First-principles data

yttrium magnesium nickel silicide (YMgNi2Si2) (P-3m1) by DFT (PBEsol) -> magnetic moment per atom 0.00 μB per atom
tin sulfide (SnS3) (P2_1/m) by r2SCAN+rVV10 -> enthalpy of formation -0.21 eV atom⁻¹